At the r2SCAN+SOC level, MgZrAuAg (F-43m) shows a density of states N(E) averaged over approximately EF ± 0.4 eV of 0.456 states/eV per atom.
According to r2SCAN+D3(BJ), Ge substituting for Si in V4C2Si (Cmcm) (1 in 6) has a density of states N(E) averaged over approximately EF ± 0.4 eV of 0.557 states/eV per atom.
According to SOGGA11, Ti9InPd17 (I4mm) has a density of states N(E) averaged over approximately EF ± 0.4 eV of 0.591 states/eV per atom.
At the rVV10 level, CaCu2Sb2O4Se2 (C2/m) shows a density of states N(E) averaged over approximately EF ± 0.4 eV of 0.436 states/eV per atom.
At the PBEsol level, bismuth substituting for niobium in K2NbSnO6 (Fm-3m) (1 in 4) shows a density of states N(E) averaged over approximately EF ± 0.4 eV of 0.499 states/eV per atom.
According to rVV10, Fe substituting for Mo in Nb2MoReSe8 (Pmm2) (1 in 4) has a density of states N(E) averaged over approximately EF ± 0.4 eV of 0.529 states/eV per atom, a spin polarisation of the electronic states near the Fermi level of -3.08 %, a cell spin magnetic moment of 1.658 Bohr magnetons and a maximum site-projected spin moment of 1.666 Bohr magnetons.
According to HSE06, tantalum substituting for yttrium (next to 4 P) in Y4AsP2 (P21/m) (1 in 16) has a density of states N(E) averaged over approximately EF ± 0.4 eV of 0.467 states/eV per atom.
At the LDA level, Au5InGe (P4/mmm) shows a density of states N(E) averaged over approximately EF ± 0.4 eV of 0.318 states/eV per atom.
According to PBEsol, a neutral vanadium-on-magnesium antisite defect in MgVF6 (R-3) (32-atom cell) has a density of states N(E) averaged over approximately EF ± 0.4 eV of 0.488 states/eV per atom, a spin polarisation of the electronic states near the Fermi level of 99.87 %, a cell spin magnetic moment of 7 Bohr magnetons and a maximum site-projected spin moment of 1.443 Bohr magnetons.
At the HSE06 level, Pb substituting for Ga in Y4Cu2ZnGa (R-3m) (1 in 4) shows a density of states N(E) averaged over approximately EF ± 0.4 eV of 0.535 states/eV per atom.
According to BEEF-vdW, Pd3Ni3Ag2Sn4 (P2/m) has a density of states N(E) averaged over approximately EF ± 0.4 eV of 0.382 states/eV per atom.
At the LDA (VWN) level, Mn3Fe5 (Pmm2) shows a density of states N(E) averaged over approximately EF ± 0.4 eV of 1.234 states/eV per atom and a maximum site-projected spin moment of 0.000 Bohr magnetons.
According to r2SCAN, a neutral W-on-Mo antisite in WMoAl2 (P4mm) (32-atom cell) has a density of states N(E) averaged over approximately EF ± 0.4 eV of 0.478 states/eV per atom.
At the r2SCAN level, manganese substituting for rhodium (site 1 of 2) in Rh3Co13 (P-6m2) (1 in 9) shows a density of states N(E) averaged over approximately EF ± 0.4 eV of 0.792 states/eV per atom, a spin polarisation of the electronic states near the Fermi level of -63.61 %, a cell spin magnetic moment of 83.8 Bohr magnetons and a maximum site-projected spin moment of 3.558 Bohr magnetons.
According to r2SCAN, Mo4Pd5Pt3 (C2) has a density of states N(E) averaged over approximately EF ± 0.4 eV of 0.615 states/eV per atom and an alloy formation enthalpy from the Immm parent compounds MoPt2 and MoPd2 of -20.36 meV atom⁻¹.
According to HSE06, neutral oxygen at an interstitial site in NbWCN (Cm) (24-atom cell) has a density of states N(E) averaged over approximately EF ± 0.4 eV of 0.147 states/eV per atom.